Computed values

## Cs₄CdBi₂ [R3̄m, No. 166]
r²SCAN+rVV10 shifted to the HSE06 gap results
calculated absorption onset relative to the band gap: 0.75 eV
lowest photon energy with direct absorption coefficient α_dir ≥ 10 μm⁻¹: 2.13 eV
direct optical absorption coefficient α at λ = 589 nm: 8.4 per μm
η_max of an ideal 0.5 μm thick solar cell (direct transitions only): 14.5 %

## SrRuTaO6 [P312]
r2SCAN meta-GGA results
net spin moment: 0.00 μB per atom

## neodymium disulfide [P4/nmm, No. 129]
r2SCAN meta-GGA results
hyperbolic bandwidth: 1.82 eV
mean interband ε″ (800–2500 nm): 0.93

## CsHgInF₆ [Imma, No. 74]
r2SCAN meta-GGA results
electron effective mass: 0.63 m_0